C-on-Si substitution near the interface of a nitrided SiO2 layer on 4H-SiC(11-20), 3.7 Å past interface 1 into 4H-SiC, position bonded to 4 carbon atoms by TASK (remark: one site in one model; shallow levels aren't counted) -> stable charge with the Fermi level at the VBM of 4H-SiC 0.00 e, stable charge with the Fermi level at the CBM of 4H-SiC -1 e